Within PBEsol ΔSCF on HSE06 geometries, an O atom (bonded to 2 Si at 1.63 Å with an angle of 163°; 3.3 Å from the defect's centre; 2.2 Å into the amorphous SiO2 from the interface) at a Si dangling bond (backed by three Si) with added F (charge 0; at the interface) in a stack of SiO2 film on the Si(001) substrate (remark: atoms' shifts narrowly missed their lab check; one small model of the interface) is found to have an O 1s binding energy shift with respect to the same atom without the defect of -0.09 eV, an initial-state contribution to the O 1s core-level shift relative to the same atom without the defect of -0.18 eV and a contribution of final-state screening to the oxygen 1s XPS shift compared with the same atom without the defect of 0.09 eV.
Within r²SCAN ΔSCF, a gold atom occupying a hafnium lattice site in hafnium zirconate in Pc (polar orthorhombic phase, Hf and Zr in alternate (001) planes, charge -3, atom: O with 2 Zr at 2.05 to 2.17 Å and 1 Hf at 2.07 Å, 2.4 Å from the defect) (remark: such values missed their lab check) is found to have a ΔEB(O 1s) relative to the same site in the perfect lattice of -1.13 eV, an O 1s binding energy minus its site-averaged value in the defect-free lattice of -0.91 eV, an O 1s initial-state CLS vs. the equivalent site in defect-free bulk of -1.06 eV and a final-state contribution to the O 1s core-level shift relative to the same site in the perfect crystal of -0.07 eV.
An O atom (neighbours Ga at 1.94 Å (which has 5 O), In at 2.08 Å (5 O), In at 2.20 Å (6 O), In at 2.24 Å (6 O)) in InGaZnO4 (amorphous, quench rate = 3 K/ps) (defect-free, melt-quenched sample 4) was studied in r²SCAN ΔSCF (remark: not checked against measurements; a learned potential made the glass), where its O 1s XPS binding energy shift vs. the mean over O atoms in the defect-free film equals 0.20 eV.
An O atom (in C9H10O3Ru; bonded to C, and to Ru of the surface) of reacted tricarbonyl(2,3-dimethylbutadiene)ruthenium (split into C8H10O2Ru (on Ru) and CO (on Ru)) on pristine Ru(0001) (θ = 0.99 nm⁻²) was studied in r²SCAN ΔSCF on r²SCAN+rVV10 geometries (remark: not checked against measurements; other products may be lower), where its O 1s core-level shift relative to O bonded to C in gas-phase Ru(dmbd)(CO)3, with the work function of the adsorbate-free surface added equals -3.50 eV, its initial-state part of the O 1s shift (relative to O bonded to C in gaseous Ru(dmbd)(CO)3, after adding the adsorbate-free surface's work function) equals -0.32 eV and its final-state (screening) part of the O 1s shift (relative to O bonded to C in gaseous Ru(dmbd)(CO)3, after adding the adsorbate-free surface's work function) equals -3.18 eV.
Within LAK ΔSCF on r²SCAN geometries, an O atom (of a hydroxyl; neighbours Ga at 1.88 Å (which has 5 O), In at 2.21 Å (6 O); H at 0.971 Å; 0.97 Å from the defect) at interstitial H (charge +1; as a hydroxyl; nearest metals Ga at 2.4 Å, In at 2.4 Å, Zn at 2.5 Å, Ga at 2.6 Å and Ga at 2.9 Å) in amorphous In-Ga-Zn-O (In:Ga:Zn = 2:3:1) (remark: a learned potential made the glass; without the cell's charged background, about 0.2 eV higher per unit of positive charge) is found to have an O 1s XPS binding energy shift vs. the mean over O atoms in the defect-free film of 1.93 eV.
Within HSE06 ΔSCF on r²SCAN geometries, Ga on Zn's site next to Na on Zn's site in wurtzite ZnO in P63mc (charge 0, atom: O with 1 Ga at 1.83 Å, 2 Zn at 1.97 to 1.98 Å and 1 Na at 2.21 Å, 1.8 Å from the defect) (remark: such values missed their lab check) is found to have an O 1s core-level shift (CLS) referenced to the ideal bulk crystal of 0.18 eV.
Within HSE06 ΔSCF on r²SCAN+rVV10 geometries, an O atom (bonded to C, and to Hf of the surface; one of 2 alike) of intact adsorbed tricarbonyl(1,3-cyclohexadiene)ruthenium on hydroxylated monoclinic HfO2 (-111) facet with 2.3 terminal OH and 2.3 μ-OH groups per nm² (θ = 0.76 nm⁻²) (remark: not checked against measurements) is found to have a core-level O 1s binding-energy shift (relative to O bonded to C in gaseous Ru(chd)(CO)3) of -0.18 eV.
A platinum atom occupying a zirconium lattice site in baddeleyite (zirconium(IV) oxide) (charge -2, atom: O with 3 Zr at 2.04 to 2.16 Å, 3.1 Å from the defect) was studied in HSE06 ΔSCF on r²SCAN geometries (remark: such values missed their lab check), where its ΔEB(O 1s) relative to the same site in the perfect lattice equals -1.16 eV and its O 1s binding energy minus its site-averaged value in the defect-free lattice equals -0.91 eV.